the reaction TiF4(g) + 6 SiH3Cl(g) → TiSi2(s) + SiF4(g) + 3 SiCl2(g) + 9 H2(g) / r2SCAN+rVV10//rev-vdW-DF2 (remark: this method missed its lab check, putting depositions too far uphill) / reaction energy from total electronic energies: 3.37 eV / Gibbs free energy of reaction at 200 °C and 1 bar partial pressure of each gas: -0.13 eV / Gibbs free energy of reaction at 300 °C and 1 bar partial pressure of each gas: -0.78 eV / Gibbs free energy of reaction at 400 °C and 1 bar partial pressure of each gas: -1.43 eV
reaction Ni(Me-amd)2(g) + H2(g) → Ni(s) + 4 HCN(g) + 4 CH4(g), Me-amd: N,N'-dimethylacetamidinate / RPBE//rev-vdW-DF2 (remark: this method missed its lab check, putting depositions too far uphill) / reaction energy from total electronic energies: 0.71 eV / Gibbs free energy of reaction at 200 °C and 1 bar partial pressure of each gas: -3.98 eV / Gibbs free energy of reaction at 300 °C and 1 bar partial pressure of each gas: -4.87 eV / Gibbs free energy of reaction at 400 °C and 1 bar partial pressure of each gas: -5.74 eV
reaction Rh(C2H4)2(acac)(g) + 13/2 H2(g) → Rh(s) + 2 CO(g) + 7 CH4(g), acac: acetylacetonate / optB88-vdW//rev-vdW-DF2 (remark: this method missed its lab check, putting depositions too far uphill) / reaction energy from total electronic energies: -4.58 eV / Gibbs free energy of reaction at 200 °C and 1 bar partial pressure of each gas: -5.44 eV / Gibbs free energy of reaction at 300 °C and 1 bar partial pressure of each gas: -5.75 eV / Gibbs free energy of reaction at 400 °C and 1 bar partial pressure of each gas: -6.04 eV
the reaction Sc(MeCp)3(g) + 1/2 Si2H6(g) → ScSi(s) + 3 cyclo[C(CH2)CHCHCHCH](g) + 3 H2(g) / r2SCAN+rVV10//rev-vdW-DF2 (remark: this method missed its lab check, putting depositions too far uphill) / reaction energy from total electronic energies: 6.05 eV / Gibbs free energy of reaction at 200 °C and 1 bar partial pressure of each gas: 2.61 eV / Gibbs free energy of reaction at 300 °C and 1 bar partial pressure of each gas: 2.01 eV / Gibbs free energy of reaction at 400 °C and 1 bar partial pressure of each gas: 1.41 eV
the reaction Ru(hfac)2(CO)2(g) + 6 (CH3)2NNH2(g) → Ru(s) + 6 CH3NCH2(g) + 6 HCN(g) + 6 CO(g) + H2(g) + 12 HF(g), hfac: hexafluoroacetylacetonate / RPBE//rev-vdW-DF2 (remark: this method missed its lab check, putting depositions too far uphill) / reaction energy from total electronic energies: 5.22 eV / Gibbs free energy of reaction at 200 °C and 1 bar partial pressure of each gas: -15.17 eV / Gibbs free energy of reaction at 300 °C and 1 bar partial pressure of each gas: -18.94 eV / Gibbs free energy of reaction at 400 °C and 1 bar partial pressure of each gas: -22.73 eV
reaction Cu(hfac)2(g) + [Al(N(CH3)2)3]2(g) + 13/2 H2(g) → CuAl(s) + Al(N(CH3)2)2(hfac)(g) + 4 CH3NCH2(g) + CH3CCH(g) + C2H4(g) + 2 H2O(g) + 6 HF(g), hfac: hexafluoroacetylacetonate / rev-vdW-DF2 (remark: this method missed its lab check, putting depositions too far uphill) / reaction energy from total electronic energies: 1.79 eV / Gibbs free energy of reaction at 200 °C and 1 bar partial pressure of each gas: -3.94 eV / Gibbs free energy of reaction at 300 °C and 1 bar partial pressure of each gas: -5.20 eV / Gibbs free energy of reaction at 400 °C and 1 bar partial pressure of each gas: -6.44 eV
reaction 10/3 Al(CH3CH(CH2)CH3)3(g) + RuCl4(g) → RuAl2(s) + 4/3 AlCl3(g) + 10 CH3C(CH2)CH3(g) + 5 H2(g) / rev-vdW-DF2 (remark: this method missed its lab check, putting depositions too far uphill) / reaction energy from total electronic energies: -1.06 eV / Gibbs free energy of reaction at 200 °C and 1 bar partial pressure of each gas: -10.76 eV / Gibbs free energy of reaction at 300 °C and 1 bar partial pressure of each gas: -12.48 eV / Gibbs free energy of reaction at 400 °C and 1 bar partial pressure of each gas: -14.20 eV
the reaction Co(tmeda)Cl2(g) + 2 SiH(CH3)3(g) → Co(s) + tmeda(g) + 2 SiCl(CH3)3(g) + H2(g), tmeda: tetramethylethylenediamine / r2SCAN+rVV10//rev-vdW-DF2 (remark: this method missed its lab check, putting depositions too far uphill) / reaction energy from total electronic energies: -0.67 eV / Gibbs free energy of reaction at 200 °C and 1 bar partial pressure of each gas: -1.31 eV / Gibbs free energy of reaction at 300 °C and 1 bar partial pressure of each gas: -1.42 eV / Gibbs free energy of reaction at 400 °C and 1 bar partial pressure of each gas: -1.53 eV
reaction of Pt(PF3)4(g) with 2 O2(g) to give Pt(s) and 4 POF3(g) / rev-vdW-DF2 (remark: this method missed its lab check, putting depositions too far uphill) / reaction energy from total electronic energies: -9.42 eV / Gibbs free energy of reaction at 200 °C and 1 bar partial pressure of each gas: -9.89 eV / Gibbs free energy of reaction at 300 °C and 1 bar partial pressure of each gas: -9.99 eV / Gibbs free energy of reaction at 400 °C and 1 bar partial pressure of each gas: -10.08 eV
reaction Ta((CH3)3CN)(N(CH3)2)3(g) + 2 SiH2Cl2(g) → TaSi2(s) + CH3C(CH2)CH3(g) + 2 CH3NCH2(g) + 2 HCN(g) + 7/2 H2(g) + 4 HCl(g) / rev-vdW-DF2 (remark: this method missed its lab check, putting depositions too far uphill) / reaction energy from total electronic energies: 9.56 eV / Gibbs free energy of reaction at 200 °C and 1 bar partial pressure of each gas: 2.13 eV / Gibbs free energy of reaction at 300 °C and 1 bar partial pressure of each gas: 0.83 eV / Gibbs free energy of reaction at 400 °C and 1 bar partial pressure of each gas: -0.49 eV
the reaction Cu(dmap)2(g) → Cu(s) + Hdmap(g) + CH3N(CH3)CH2C(CH3)O(g), Hdmap: 1-dimethylamino-2-propanol, dmap: 1-dimethylamino-2-propoxide / RPBE//rev-vdW-DF2 (remark: this method missed its lab check, putting depositions too far uphill) / reaction energy from total electronic energies: -1.09 eV / Gibbs free energy of reaction at 200 °C and 1 bar partial pressure of each gas: -2.20 eV / Gibbs free energy of reaction at 300 °C and 1 bar partial pressure of each gas: -2.42 eV / Gibbs free energy of reaction at 400 °C and 1 bar partial pressure of each gas: -2.64 eV
the reaction Zr(N(CH3)2)4(g) + 2 SiH3CH3(g) → ZrSi2(s) + 4 CH3NCH2(g) + 4 H2(g) + 2 CH4(g) / RPBE//rev-vdW-DF2 (remark: this method missed its lab check, putting depositions too far uphill) / reaction energy from total electronic energies: 3.11 eV / Gibbs free energy of reaction at 200 °C and 1 bar partial pressure of each gas: -1.69 eV / Gibbs free energy of reaction at 300 °C and 1 bar partial pressure of each gas: -2.56 eV / Gibbs free energy of reaction at 400 °C and 1 bar partial pressure of each gas: -3.43 eV